an O vacancy with added 2 H near the interface of amorphous Al2O3 on amorphous InGa3Zn2O8, 4.9 Å into the amorphous InGa3Zn2O8 from interface 1
functional: r2SCAN
remark: one site in one model; one charge is only metastable; the glass itself may hold the carrier; the passivant doesn't stay bonded at the defect; a nearby site is lower; a lower state of another sort isn't counted; includes a wider rearrangement of the stack; an unsure charge correction; the same calculation in HSE06 missed its lab check
(+4/+3) charge transition level above the a-InGa3Zn2O8 VBM: 1.73 eV

α-quartz SiO2(0001) with a geminal silanol density of 9.7 nm⁻², etch step (*O)2SiF2 + Cl2(g) → (*O)SiClF2 + *OCl (Cl2 breaking the Si-O back bond), in-plane cell area of 1.44 nm²
functional: r2SCAN+rVV10
remark: so low a frequency is only rough
TS imaginary frequency (lower bound): 106 1/cm

OH-terminated amorphous InGaZnO4 (6.9 OH/nm²), reaction O-H* + O-AlEt2* → (O)2AlEt* + C2H6 (later ligand exchange; following O-H* + AlEt3 → O-AlEt2* + C2H6; the grafted Al is bonded to one O and one OH of the surface), surface supercell of 1.16 nm²
functional: rev-vdW-DF2//r2SCAN+rVV10
remark: not checked against measurements; one patch of a glass that a learned potential made; other bonds change too
reaction energy ΔEr to the isolated products: 0.88 eV

gas-phase dissociation α-terpinene⁺ → C7H9 (SMILES CC1=CC=[C]CC1) + iPr⁺, parent molecule: 1-isopropyl-4-methyl-1,3-cyclohexadiene
functional: ωB97M-V//ωB97X-D3(BJ)
remark: not checked against measurements
dissociation energy at 0 K: 4.24 eV

silicon–hydrogen bond cleavage by the OH⁻ ion in water for silicon modeled as a SiH(SiH3)2-H cluster, plus 2 explicit H2O, etchant conc. 1 M, proceeding associatively
functional: ωB97M-V/SMD//B3LYP-D4
remark: this method missed its lab check
relative electronic energy of the pre-reactive complex (separated reactants set to zero): -19.6 kJ mol⁻¹
electronic energy change from the separated reactants to the first transition state (forming the Si-O bond): -20.8 kJ mol⁻¹
electronic energy of formation of the first intermediate (adduct) from the isolated reactants: -32.8 kJ mol⁻¹
electronic energy ΔE of intermediate 2 (after bond scission, with a new group bound to the centre) referenced to the free reactants: 4.3 kJ mol⁻¹
electronic energy of the third transition state (hydrogen transfer) with respect to the separated reactants: 9.8 kJ mol⁻¹
ΔE_elec of the product complex vs. separated reactants: -91.8 kJ mol⁻¹

extra H atom at an interstitial site near the amorphous SiO2/amorphous InGaZnO4 interface, within amorphous InGaZnO4, 1.9 Å off interface 2, attached to 1 O in charge state q = +1, to 1 Zn in charge state q = -1
functional: HSE06
remark: one site in one model; one charge is only metastable; the glass itself may hold the carrier; this method missed its lab check; includes rebonding
ΔQ = (Σ mi ΔR_i²)^½ between charge states +1 and -1: 12.3 amu^½ Å

hydroxyl-covered monoclinic HfO2(-111) with OH densities of 2.3 nm⁻² (terminal) and 2.3 nm⁻² (bridging), I atom (in HfI2; bonded to Hf) of the adsorbed product of the step O-H* + O-HfI3* → (O)2HfI2* + HI (earlier: HfI4 binds at O-H and loses I as HI), surface coverage 0.76 nm⁻²
functional: r2SCAN+rVV10
remark: the product may have lower forms
r(I-Hf): 2.73 Å
height along the surface normal, measured from the adsorbate-free slab's topmost heavy atom: 3.0 Å

complex of Re_Mo and a nearby H adatom in unsupported monolayer 2H-MoSe2
functional: r2SCAN+rVV10
remark: the same atoms are lower as another defect; a lower bound, as the guest's own compounds aren't counted; not checked against measurements
ΔEf(D⁰) for Mo-rich growth, with hcp Re and H2 gas as the Re and H reservoirs: 2.91 eV
ΔEf(D⁰) for Se-rich growth, with hcp Re and H2 gas as the Re and H reservoirs: 0.87 eV